Simulation summary

A neutral Bi atom on Si's site in Br/Si(001)-(2×1) (2.36 nm² supercell) was studied in r2SCAN+rVV10 (remark: this method missed its lab check), where its energy of the atom in the sixth layer relative to the ninth layer equals 0.01 eV and its segregation energy, layer 9 → top layer, referenced to ½ Br₂ for the Br released from that site, negative if favourable equals -0.53 eV.

Within RPBE//rev-vdW-DF2, the RuHCl₃ + H → RuCl₃ + H₂ reaction with all species adsorbed on Al/Ru-terminated RuAl(110) (remark: the path's real top is probably higher; probably too high; only an estimate, as no saddle converged) is found to have an E_act vs. separately adsorbed reactants of 0.78 eV.

H_i near the a-Al₂O₃/a-SiO₂ interface (site in a-Al₂O₃ at 2.6 Å from interface no. 1, bound to 1 O in the +1 state and to 2 Al in the -1 state) was studied in HISS (remark: one site in one model; its depth differs with its charge; the same calculation in HSE06 missed its lab check), where its ε(+1/-1) − E_VBM, a-Al₂O₃ equals 4.31 eV.

Within DD-PBE0 on HSE06 geometries, the In–Zr complex (InHf–ZrHf) in monoclinic HfO₂ (charge +1, spin 1, about C1 symmetry, nucleus: O with 2 Hf at 2.07 to 2.10 Å and 1 In at 2.08 Å, 2.77 Å from the atom with the most spin) is found to have a ¹⁷O hyperfine coupling (Axx + Ayy + Azz)/3 of -6.66 MHz, a ¹⁷O dipolar hyperfine coupling T (A∥ = a_iso + 2T) of 3.30 MHz, a ¹⁷O quadrupolar coupling constant CQ of -2.82 MHz and a local spin population from Voronoi analysis of 0.073 electrons.